Computed values

crystal & system & theory & remark & thermodynamic threshold (T = 0 K) [eV] \\
\hline
the gas-phase dissociative ionization e⁻ + SiCl(OMe)2 → Si(OMe)2⁺ + Cl + 2 e⁻ & - & r2SCAN-D4//ωB97X-D3(BJ) & not checked against measurements & 11.31 \\
gas-phase dissociative electron attachment e⁻ + CoCp(CNMe) → CoCp + CNMe⁻ (as loosely held pieces) & CNMe: methyl isocyanide & PBE0-D3(BJ)//ωB97X-D3(BJ) & not checked against measurements & 2.44 \\
gas-phase ion-pair formation e⁻ + Te(SMe)2 → Te(SMe)⁺ + SMe⁻ + e⁻ & - & CCSD(T)//ωB97X-D3(BJ) & not checked against measurements; a ground state's spin is unsure & 8.50 \\
gas-phase dissociative electron attachment e⁻ + TaCl3(OiPr) → TaCl2(OiPr) + Cl⁻ & - & ωB97M-V//ωB97X-D3(BJ) & not checked against measurements; spin-contaminated & 0.65 \\
F-loss channel forming GeCl3⁻ in DEA to gaseous GeFCl3 & - & ωB97M-V//ωB97X-D3(BJ) & not checked against measurements & 1.19 \\
gas-phase DEA channel B(SiH3) + e⁻ → B⁻ + SiH3 & - & r2SCAN-D4//ωB97X-D3(BJ) & not checked against measurements; a structure keeps a stray imaginary mode & 1.93 \\
dissociative electron attachment to gas-phase NbO yielding O⁻ and Nb & - & CCSD(T)//ωB97X-D3(BJ) & not checked against measurements; some of this molecule's thresholds have a large triples correction & 6.36 \\
gas-phase ion-pair formation e⁻ + WCp2H2 → WCpH2⁺ + Cp⁻ + e⁻ & - & B2GP-PLYP-D3(BJ)//ωB97X-D3(BJ) & not checked against measurements & 10.77 \\
the gas-phase dissociative ionization e⁻ + BMe2(OEt) → BMe(OEt) + CH3⁺ + 2 e⁻ & - & r2SCAN-D4//ωB97X-D3(BJ) & not checked against measurements & 14.18 \\
the gas-phase dissociative ionization e⁻ + ZrCl2(OH) → ZrCl2⁺ + OH + 2 e⁻ & - & r2SCAN-D4//ωB97X-D3(BJ) & not checked against measurements & 12.79 \\
gas-phase dissociative electron attachment e⁻ + SiH2(NEtMe) → SiH2⁻ + NEtMe & - & B2GP-PLYP-D3(BJ)//ωB97X-D3(BJ) & not checked against measurements & 2.00 \\
gas-phase dissociative ionization e⁻ + Hf(EtCp)(NMe2)3 → Hf(NMe2)3 + EtCp⁺ + 2 e⁻ & - & B2GP-PLYP-D3(BJ)//ωB97X-D3(BJ) & not checked against measurements; a ground state's spin is unsure & 12.32 \\